Calculated properties

| Compound | System | Functional | Length of the Ge–N bond to the leaving group [angstrom] | Imag. freq. (abs. value) [1/cm] | Ge-O distance (forming bond) [angstrom] | Angle between the forming bond and the leaving-group bond [deg] |
|---|---|---|---|---|---|---|
| first transition state in the aqueous cleavage of the Ge-N bond of Ge(OH)3-NHGeH3 (a cluster model of germanium oxynitride) by H2O2 (keeping its O-O bond) | 3 further explicit waters, etchant at 1 mol/L, associative path; at this point: Ge-O forms and 2 H transfers | B3LYP-D4/C-PCM | 1.950 | 167 | 2.691 | 172 |